Calculated properties

With B3LYP-D4/C-PCM, we obtain for the second transition state in the aqueous cleavage of the Si-N bond of Si(NH2)F2-N(SiH3)2 (a cluster model of silicon nitride) by HF (3 further explicit waters, etchant at 1 mol/L, associative path; at this point: Si-O forms) a r(Si–N_leaving) of 1.730 Å, an abs(ν_imag) of 83 cm-1, a silicon–oxygen separation along the forming bond of 2.931 Å and a ∠(incoming group···central atom–leaving group) of 174 °. With B3LYP-D4/C-PCM, we obtain for the second transition state in the aqueous cleavage of the Si-N bond of SiF3-N(SiH3)2 (a cluster model of silicon nitride) by H3PO4 with H3O⁺ (3 further explicit waters, etchant at 1 mol/L, its parts already together, associative path; at this point: H transfer) a r(Si–N_leaving) of 1.797 Å and an abs(ν_imag) of 1002 cm-1. With B3LYP-D4/C-PCM, we obtain for the first transition state in the aqueous cleavage of the Si-N bond of SiH3-NHSiH3 (a cluster model of hydrogen-rich nitride or polysilazane) by water (helped by H3PO4) (3 further explicit waters, etchant at 1 mol/L, associative path; at this point: Si-O forms) a r(Si–N_leaving) of 1.863 Å, an abs(ν_imag) of 50 cm-1, a silicon–oxygen separation along the forming bond of 2.783 Å and a ∠(incoming group···central atom–leaving group) of 161 °. Calculations on the second intermediate in the aqueous cleavage of the Si-N bond of Si(OH)2-NH in the ring Si(OH)2NH(SiH2NH)2 (a cluster model of silicon nitride) by F⁻ (3 further explicit waters, etchant at 1 mol/L, associative path; at this point: adduct) with B3LYP-D4/C-PCM yield a r(Si–N_leaving) of 2.071 Å, a length of the new Si-F bond of 1.714 Å and an angle θ between the newly formed bond and the bond to the leaving group (LG) of 174 °. Calculations on the fifth transition state in the aqueous cleavage of the Si-N bond of Si(NH2)2F-NHSiH3 (a cluster model of silicon nitride) by water (2 further explicit waters, in pure water, associative path; at this point: Si-N breaks) with B3LYP-D4/C-PCM yield a r(Si–N_leaving) of 2.515 Å and an abs(ν_imag) of 87 cm-1. Calculations on the first transition state in the aqueous cleavage of the Si-N bond of Si(OH)3-NHSiH3 (a cluster model of silicon nitride) by acetic acid (3 further explicit waters, etchant at 1 mol/L, associative path; at this point: Si-O forms) with B3LYP-D4/C-PCM yield a r(Si–N_leaving) of 1.824 Å, an abs(ν_imag) of 43 cm-1, a silicon–oxygen separation along the forming bond of 2.900 Å and a ∠(incoming group···central atom–leaving group) of 170 °. With B3LYP-D4/C-PCM, we obtain for the fourth transition state in the aqueous cleavage of the Si-N bond of Si(NH2)3-N(SiH3)2 (a cluster model of silicon nitride) by acetic acid (3 further explicit waters, etchant at 1 mol/L, associative path; at this point: Si-N breaks) a r(Si–N_leaving) of 2.851 Å and an abs(ν_imag) of 104 cm-1. Calculations on the intermediate in the aqueous cleavage of the Si-N bond of Si(OH)3-NH2 (a cluster model of silicon nitride) by water (3 further explicit waters, in pure water, associative path; at this point: adduct) with B3LYP-D4/C-PCM yield a r(Si–N_leaving) of 1.977 Å. Calculations on the fifth intermediate in the aqueous cleavage of the Si-N bond of Si(NH2)2F-NHSiH3 (a cluster model of silicon nitride) by HF (6 further explicit waters, etchant at 1 mol/L, associative path; at this point: adduct) with B3LYP-D4/C-PCM yield a r(Si–N_leaving) of 1.923 Å, a length of the new Si-O bond of 1.716 Å and an angle θ between the newly formed bond and the bond to the leaving group (LG) of 94 °. With B3LYP-D4/C-PCM, we obtain for the second transition state in the aqueous cleavage of the Si-N bond of Si(NHSiH3)2F-NHSiH3 (a cluster model of silicon nitride) by H2O2 (keeping its O-O bond) (3 further explicit waters, etchant at 1 mol/L, associative path; at this point: H transfer) a r(Si–N_leaving) of 1.737 Å and an abs(ν_imag) of 278 cm-1. Calculations on the first intermediate formed when aqueous HF cleaves the Si-N bond of the silicon nitride model cluster Si(NH2)2F-NHSiH3 (6 further explicit waters, etchant at 1 mol/L, associative path; at this point: adduct) with B3LYP-D4/C-PCM yield a r(Si–N_leaving) of 1.722 Å. Calculations on the first intermediate formed when water, aided by H3PO4, cleaves the Si-N bond of the silicon nitride model cluster Si(NHSiH3)3-NH2 in aqueous solution (3 further explicit waters, etchant at 1 mol/L, associative path; at this point: adduct) with B3LYP-D4/C-PCM yield a r(Si–N_leaving) of 2.034 Å, a length of the new Si-O bond of 1.820 Å and an angle θ between the newly formed bond and the bond to the leaving group (LG) of 177 °.